Crystal, Case, Theory, Remark, Result
(110) face of molybdenum with a half monolayer of atomic oxygen adsorbed in threefold hollow positions (2×1 periodicity), "inhibitor layer of (dimethylamino)trimethylsilane (bound by SiMe3(NMe2) → SiC3H9* + C2H6N*), 1.82 nm² cell", rev-vdW-DF2//r2SCAN+rVV10, r2SCAN+rVV10 missed its lab check on layers' densities and losses; sensitive to the site, reaction energy per added molecule (from 0 to 0.6 per nm²) -1.95 eV; reaction energy per added molecule (from 0.6 to 1.1 per nm²) -1.90 eV; reaction energy per added molecule (from 1.1 to 1.7 per nm²) -0.37 eV
Cl substituting for Mo at the coincidence interface of tetragonal MoSi2(110) with N-terminated wurtzite AlN(000-1), "substituting on the most compressed Mo site, one solute atom per 0.71 nm², matched at 4:9 surface cells, rotated by 0.1°, AlN strained by -2.8% and -3.1%", DFT-r2SCAN, "not checked against measurements; an idealized interface, with no sites tried inside the AlN", segregation energy from a substitutional site in bulk MoSi2 (negative if bound) -3.29 eV